Simulation summary

HfVTi2O8 in Cmm2, +1% biaxial strain in the (100) plane by GGA-PBEsol -> maximum local spin moment 0.894 μB, strain energy 2.603 meV/atom, mean in-plane normal stress in the tension-positive convention 4.196 GPa
TaW2Nb2 in I4/mmm by MACE-MPA-0 (machine-learned potential) -> lowest zone-center optical phonon frequency (negative if imaginary) 86.20 cm⁻¹
Cd$_{3}$SeTe$_{2}$ in P3m1, no. 156, +1% uniaxial strain parallel to [0001] by r2SCAN meta-GGA -> average transverse strain -0.313 %
CrFe$_{3}$O$_{6}$ in R3, no. 146, -2% equibiaxial strain in (0001) by GGA-PBEsol -> magnetic moment 0.2 μB/atom